First-principles data

We ran hybrid DFT (HSE06) on RbBiCuBr6 (P1) and found that its theoretical electronic band gap is 1.85 eV.